Calculated properties

## 1T-manganese ditelluride [P-3m1, No. 164]
HSE06+D3 results
calculated E_g: 0.00 eV

## Mo1 N5 Y3 [P-1, No. 2]
r2SCAN results
calculated density: 5.37 g/cm3
energy relative to competing phases: 31 meV/atom
cohesive energy per atom: 6.12 eV/atom

## TaBeB [P-6m2], plane: (0 1 0), along: 1 0 0
r2SCAN results
τ_ideal: 44.7 GPa
shear strain corresponding to the ideal shear strength: 25 %

## (310) Mo1 V1 surface [Pm-3m, No. 221]
r2SCAN results
specific surface energy: 3.21 J/m^2

## Cu3 O5 Sb1 Sr1 [P222_1, No. 17]
r2SCAN results
magnetic moment: 0.00 μB per atom

## ThC [R-3m]
r2SCAN results
calculated E_g: 0.00 eV
measured: ThC (Fm-3m): band gap 0 eV (a metal, no gap)

## In2RuO6 [P42/mnm]
r2SCAN results
remark: the magnetic order is undecided
magnetic moment: 0.22 μB per atom

## Bi1 Cu1 F1 O2 [P4mm, No. 99]
r2SCAN results
average volume per atom: 13.8 Å³ per atom